* tetragonal ScAu2Ga (space group P4/mmm, No. 123): r2SCAN net magnetic moment 0.00 μB/atom
* monoclinic Li2HgSiO4 (space group Pc, No. 7): a fit to the RPA's screening (on r2SCAN's bands) inverse range of the screening 1.35 Å⁻¹